r2SCAN on HSE06 geometries run on beta-Ga2O3, (Li(Ga)–C(O)) defect complex, charge +1, spin 1/2, on the Ga site with 6 O at a mean 2.00 Å and the O site with 4 Ga at a mean 2.01 Å, about Cs symmetry, nucleus: Ga with 4 O at 1.82 to 1.90 Å, 2.94 Å from the atom with the most spin, mean of 2 alike (remark: this charge is never the stable one; the isotropic part lacks core polarization; in a test radical the isotropic part was over 25% off the all-electron value) finished: isotropic ⁶⁹Ga hyperfine coupling a = 158 MHz, axial ⁶⁹Ga hyperfine coupling b (A∥ = a + 2b) = 6.73 MHz
PBEsol on HSE06 geometries run on GaN, (Zn(Ga)–B(Ga)) defect complex, charge 0, spin 1/2, about C1 symmetry, nucleus: Ga with 4 N at 1.89 to 1.95 Å, 1.94 Å from the atom with the most spin (remark: the isotropic part lacks core polarization) finished: isotropic ⁶⁹Ga hyperfine coupling a = -78.7 MHz, axial ⁶⁹Ga hyperfine coupling b (A∥ = a + 2b) = 2.80 MHz